Simulation summary

tetragonal HfAuAg (I4mm); WC; average DOS within approximately ±0.2 eV of the Fermi level: 0.510 states/eV per atom; mean carrier speed at the Fermi energy: 2.454 10⁵ m/s
rhombohedral BaPd2Ga (R-3m), -0.5% equibiaxial strain in (0001); GGA-PBEsol; average DOS within approximately ±0.2 eV of the Fermi level: 0.469 states/eV per atom; mean carrier speed at the Fermi energy: 5.073 10⁵ m/s; E(ε) − E(0): 0.600 meV per atom; average in-plane stress (tensile positive): -0.679 GPa
tetragonal Sr2Pt3LiSn4 (P-4m2), lattice parameters set to Sr2Pt3CuSn4 values; r²SCAN (remark: doubtful); average DOS within approximately ±0.2 eV of the Fermi level: 0.423 states/eV per atom
orthorhombic CoRu2 (Cmcm), lattice parameters set to CoNi2 values; HSE06; average DOS within approximately ±0.2 eV of the Fermi level: 0.657 states/eV per atom
LaNiO2 (P4/mmm), +1.6% uniaxial strain along [001]; LDA; average DOS within approximately ±0.2 eV of the Fermi level: 0.326 states/eV per atom; mean carrier speed at the Fermi energy: 4.721 10⁵ m/s; spin polarization near EF: -9.35 %; maximum site-projected spin moment: 0.116 Bohr magnetons
trigonal Ti5Cu3Al2 (P3m1); TM; average DOS within approximately ±0.2 eV of the Fermi level: 0.794 states/eV per atom
cubic MnCo2 (Fd-3m), lattice parameters set to TiCo2 values; SCAN; average DOS within approximately ±0.2 eV of the Fermi level: 0.870 states/eV per atom; spin polarization near EF: -67.80 %; maximum site-projected spin moment: 3.733 Bohr magnetons
rhombohedral Pd3AgCu2Au2 (R3m), lattice parameters set to Ni3AgCu2Au2 values; WC; average DOS within approximately ±0.2 eV of the Fermi level: 0.341 states/eV per atom
tetragonal Mo4IrRhCu2 (P4/mmm), -1.5% equibiaxial strain in (001); GAM; average DOS within approximately ±0.2 eV of the Fermi level: 1.172 states/eV per atom; E(ε) − E(0): 7.329 meV per atom; average in-plane stress (tensile positive): -5.624 GPa
CaRuCuSi2 (I-4m2), -0.5% biaxial strain in the (001) plane; OFR2; average DOS within approximately ±0.2 eV of the Fermi level: 0.542 states/eV per atom; E(ε) − E(0): 0.527 meV per atom; average in-plane stress (tensile positive): -0.786 GPa
YPdGa (P-62m); r²SCAN; average DOS within approximately ±0.2 eV of the Fermi level: 0.626 states/eV per atom
hexagonal Mo2Ga2C (P63/mmc), uniaxial [0001] strain of -0.8%; GGA-PBEsol; average DOS within approximately ±0.2 eV of the Fermi level: 0.402 states/eV per atom; E(ε) − E(0): 0.766 meV per atom; uniaxial stress (tension positive): -2.388 GPa
Ti3S4Te2 (P-3m1), -2.25% biaxial strain in the (0001) plane, other dimensions held; HSE06+D3(BJ); average DOS within approximately ±0.2 eV of the Fermi level: 0.237 states/eV per atom
tetragonal HfIr5Al4 (P4/mmm), uniaxial [001] strain of +2.25%; BLYP; average DOS within approximately ±0.2 eV of the Fermi level: 0.221 states/eV per atom
rutile VO2 (P42/mnm), -2.4% uniaxial strain along [110]; r²SCAN; average DOS within approximately ±0.2 eV of the Fermi level: 0.465 states/eV per atom; spin polarization near EF: 100 %; maximum site-projected spin moment: 1.138 Bohr magnetons; E(ε) − E(0): 9.225 meV per atom; uniaxial stress (tension positive): -12.40 GPa
TiNbV2N4 (P4/mmm), -1% biaxial strain in the (110) plane; r²SCAN; average DOS within approximately ±0.2 eV of the Fermi level: 0.696 states/eV per atom; E(ε) − E(0): 4.300 meV per atom; average in-plane stress (tensile positive): -7.476 GPa
cubic TiNi4Au (F-43m), at 2.5 GPa; optB88-vdW; average DOS within approximately ±0.2 eV of the Fermi level: 0.666 states/eV per atom
orthorhombic Ta3HgN (Cmcm), lattice parameters set to Ta3ZnN values; r²SCAN; average DOS within approximately ±0.2 eV of the Fermi level: 0.396 states/eV per atom
orthorhombic Ba3Ga2Ge2 (Immm), +2.4% equibiaxial strain in (001), other strain components zero; LDA; average DOS within approximately ±0.2 eV of the Fermi level: 0.346 states/eV per atom
Ta4Mo3W (P4/mmm); GGA-PBEsol; average DOS within approximately ±0.2 eV of the Fermi level: 0.642 states/eV per atom
Hf3V2C3N2 (I4/mmm); r²SCAN; average DOS within approximately ±0.2 eV of the Fermi level: 0.468 states/eV per atom; VRH shear modulus G: 181.4 GPa; polycrystalline Young's modulus (Hill): 441.6 GPa; elastic constant C11: 536.1 GPa; elastic constant C12: 172.5 GPa; elastic constant C13: 116.0 GPa
Hf4MgN2S (P-6m2); MS0; average DOS within approximately ±0.2 eV of the Fermi level: 0.357 states/eV per atom
tetragonal Fe6ZnGe (P4/mmm); GAM; average DOS within approximately ±0.2 eV of the Fermi level: 0.713 states/eV per atom; spin polarization near EF: -44.97 %; maximum site-projected spin moment: 2.744 Bohr magnetons
trigonal Co2Pt (P-3m1), +2% equibiaxial strain in (0001), other strain components zero; GGA-PBEsol; average DOS within approximately ±0.2 eV of the Fermi level: 0.906 states/eV per atom; mean carrier speed at the Fermi energy: 3.818 10⁵ m/s; spin polarization near EF: -61.06 %; maximum site-projected spin moment: 1.795 Bohr magnetons; orbital moment of the most magnetic element: 0.094 Bohr magnetons; E(ε) − E(0): 17.60 meV per atom